First-principles data

When the reaction O-[C3H9Si]* + Mo(NMe2)4 → O-Mo(NMe2)3* + [C3H9Si]NMe2 (Mo(NMe2)4 = tetrakis(dimethylamido)molybdenum) at a full inhibitor layer of (dimethylamino)trimethylsilane (bound by SiMe3(NMe2) + H* → SiC3H9* + C2H7N; 2.8 per nm²), less one molecule per cell, on amorphous SiO2 film surface with an areal OH density of 4.1/nm² (1.45 nm² cell, gas at 10 Pa) is calculated with transition-state theory on rev-vdW-DF2//r²SCAN+rVV10 (remark: not checked against measurements; from a constrained structure, not a true saddle; one patch of a glass that a learned potential made; the slab has a lower form; with estimated vibrations), the log10(k/s⁻¹) from the adsorbed state at 250 °C is -14.0.